DFT results

When an O atom (bonded to 3 In and 1 Ga; 3.58 Å from the defect) at interstitial H (charge -1; as a hydroxyl; nearest metals Ga at 2.3 Å, In at 2.4 Å, In at 2.5 Å, In at 2.7 Å and In at 2.8 Å) in amorphous In-Ga-O with In:Ga = 2:1 is calculated with r2SCAN (remark: not checked against measurements; a learned potential made the glass; it may ionize in a larger cell; metals trap two of the electrons, and in HSE06 such forms are almost never as stable as charge +1; without the cell's charged background, about 0.2 eV higher per unit of positive charge; with the core hole its sign may differ), the initial-state O 1s core-level shift (CLS) from the mean O binding energy in the defect-free film is -0.12 eV and the initial-state O 1s core-level shift (CLS) from the same atom's binding energy in the pristine structure is -0.08 eV.
When an O atom (neighbours Ga at 1.97 Å (which has 4 O), Zn at 1.99 Å (4 O), In at 2.18 Å (5 O), In at 2.22 Å (6 O); 2.63 Å from the defect) at an O vacancy holding one H (charge +1; as H on metal; the missing O was bonded to 1 In, 1 Ga and 1 Zn; nearest metals Ga at 1.7 Å, In at 2.0 Å, Zn at 3.2 Å, Ga at 3.2 Å and In at 3.7 Å) in amorphous phase of In-Ga-Zn-O with 3:2:1 cation stoichiometry is calculated with r2SCAN (remark: not checked against measurements; a learned potential made the glass; includes a lasting rearrangement of the glass; without the cell's charged background, about 0.2 eV higher per unit of positive charge; with the core hole its sign may differ), the initial-state O 1s core-level shift (CLS) from the mean O binding energy in the defect-free film is 0.59 eV and the initial-state O 1s core-level shift (CLS) from the same atom's binding energy in the pristine structure is 0.56 eV.